Calculated properties

YTiCu3Pd3 (space group Pm); MS-PBEl (remark: doubtful: it includes the strain energy of another functional's geometry); excess enthalpy over a mechanical mixture of Pmm2 YTiPd6 and Pmm2 YTiCu6 -31.99 meV atom⁻¹